Simulation summary

Compound  Symmetry  System  Functional  Remark  Result
Sn₇C  #215  +4.5% shear strain between [001] and [110]  r2SCAN+rVV10  -  near-Fermi-level density of states (DOS, window half-width ≈ 0.2 eV) 0.298 states/eV per atom; energy relative to the unstrained structure 4.747 meV atom⁻¹; σ_shear 1.176 GPa
AuPdAgIn  #47  -  DFT-PBEsol  -  near-Fermi-level density of states (DOS, window half-width ≈ 0.2 eV) 0.413 states/eV per atom; average Fermi velocity 7.334 10⁵ m/s; Voigt–Reuss–Hill shear modulus 33.56 GPa; VRH-averaged elastic modulus E 93.28 GPa; Poisson's ratio from the Hill-averaged bulk and shear moduli 0.390; longitudinal acoustic velocity (polycrystalline average) 3.799 km s⁻¹
FeC2N2SeS  Cm  -  rVV10  not the ground state  near-Fermi-level density of states (DOS, window half-width ≈ 0.2 eV) 0.422 states/eV per atom; spin polarization near EF -88.41 %; maximum atom-resolved spin moment 3.206 μB
ScRuGe  #189  -  HISS  -  near-Fermi-level density of states (DOS, window half-width ≈ 0.2 eV) 0.103 states/eV per atom
InB3P2As2  P3m1  -  hybrid DFT (HSE06)  -  near-Fermi-level density of states (DOS, window half-width ≈ 0.2 eV) 0.167 states/eV per atom; stiffness matrix element C11 203.0 GPa; stiffness matrix element C12 78.53 GPa; stiffness matrix element C13 4.17 GPa; stiffness matrix element C33 61.98 GPa; stiffness matrix element C44 -7.66 GPa
Ba₂RuBO₆  #225  -  v2-sregTM  not the ground state  near-Fermi-level density of states (DOS, window half-width ≈ 0.2 eV) 0.162 states/eV per atom; spin polarization near EF 61.58 %; maximum atom-resolved spin moment 1.693 μB
Ti₂PtAu  #123  on the lattice of Ti2PtPd  DFT (r2SCAN)  -  near-Fermi-level density of states (DOS, window half-width ≈ 0.2 eV) 0.781 states/eV per atom; average Fermi velocity 4.388 10⁵ m/s; spin polarization near EF 16.89 %; maximum atom-resolved spin moment 0.736 μB
RhCuAl₄  #166  -  DFT (LDA)  -  near-Fermi-level density of states (DOS, window half-width ≈ 0.2 eV) 0.352 states/eV per atom
NbVAu₂  #123  -0.75% biaxial strain in the (110) plane  DFT (LDA)  -  near-Fermi-level density of states (DOS, window half-width ≈ 0.2 eV) 1.145 states/eV per atom; average Fermi velocity 3.321 10⁵ m/s
BaPdAlSi2  I4mm  -  mBEEF  -  near-Fermi-level density of states (DOS, window half-width ≈ 0.2 eV) 0.321 states/eV per atom
ScPdCdZn  #216  on the lattice of ScPdAuZn  LAK  -  near-Fermi-level density of states (DOS, window half-width ≈ 0.2 eV) 0.542 states/eV per atom; average Fermi velocity 5.629 10⁵ m/s
TaCoRh  #12  -0.5% biaxial strain in the (001) plane  DFT (r2SCAN)  -  near-Fermi-level density of states (DOS, window half-width ≈ 0.2 eV) 0.687 states/eV per atom; energy relative to the unstrained structure 0.955 meV atom⁻¹; mean in-plane normal stress in the tension-positive convention -2.317 GPa